Within optB88-vdW//rev-vdW-DF2, the NH₃* → NH₂* + H* step on ruthenium(101̄5) carrying 1.2 preadsorbed 1,3-cyclohexadiene (chd) molecules per nm² (1.69 nm² cell, chd: 1,3-cyclohexadiene) (remark: the same calculation in rev-vdW-DF2 missed its lab check on clean surfaces' barriers) is found to have an activation barrier from the adsorbed reactant of 1.02 eV and a reverse activation barrier from the separately adsorbed products of 1.63 eV.
Within r2SCAN on HSE06 geometries, a Mn dopant on a Hf site (Mn_Hf) in zircon-type hafnium silicate (charge +1, spin 2, about Cs symmetry, nucleus: Mn with 6 O at 1.89 to 2.10 Å, part of the defect and with the most spin) (remark: transition-metal guests' couplings missed their lab check; the ground state is unsure; the orbital term is left out, and may be large) is found to have an isotropic ⁵⁵Mn hyperfine coupling a of -93.1 MHz and an axial ⁵⁵Mn hyperfine coupling b (A∥ = a + 2b) of 3.82 MHz.